Calculated properties

At the PBEsol on HSE06 geometries level, O on C's site next to O on C's site in 4H-SiC (space group P63mc) (4H polytype, charge -1, spin 1/2, on the hexagonal site of C and the hexagonal site of C, about C1 symmetry, nucleus: Si with 3 C at 1.94 to 1.98 Å and 1 Si at 2.35 Å, 2.9 Å from the atom with the most spin) (remark: the isotropic part lacks core polarization) shows an isotropic hyperfine constant a(²⁹Si) of -23.2 MHz and an axial component b of the ²⁹Si hyperfine tensor (A∥ = a + 2b) of -6.18 MHz.

According to r2SCAN on HSE06 geometries, the Au interstitial in alpha-quartz SiO₂ (charge 0, spin 1/2, about C1 symmetry, nucleus: Si with 4 O at 1.62 to 1.71 Å and 1 Au at 2.42 Å, 2.42 Å from the atom with the most spin) (remark: this charge is never the stable one; the isotropic part lacks core polarization) has an isotropic hyperfine constant a(²⁹Si) of -45.8 MHz and an axial component b of the ²⁹Si hyperfine tensor (A∥ = a + 2b) of -6.91 MHz.

At the HSE06 level, substitutional Al next to substitutional S in diamond cubic Si (space group Fd-3m) (charge 0, spin 1/2, about Cs symmetry, nucleus: Si with 1 S at 2.30 Å and 3 Si at 2.34 to 2.38 Å, 4.16 Å from the atom with the most spin, mean of 2 alike) (remark: the isotropic part lacks core polarization) shows an isotropic hyperfine constant a(²⁹Si) of -3.89 MHz and an axial component b of the ²⁹Si hyperfine tensor (A∥ = a + 2b) of -3.85 MHz.

At the PBEsol on HSE06 geometries level, a C dopant on a N site next to a N vacancy defect in β-Si₃N₄ (charge +1, spin 1/2, on the N site with 3 Si at a mean 1.74 Å and the N site with 3 Si at a mean 1.74 Å, about C1 symmetry, nucleus: Si with 3 N at 1.73 to 1.75 Å and 1 C at 1.82 Å, 1.82 Å from the atom with the most spin) (remark: this charge is never the stable one; the isotropic part lacks core polarization) shows an isotropic hyperfine constant a(²⁹Si) of 26.9 MHz and an axial component b of the ²⁹Si hyperfine tensor (A∥ = a + 2b) of -0.94 MHz.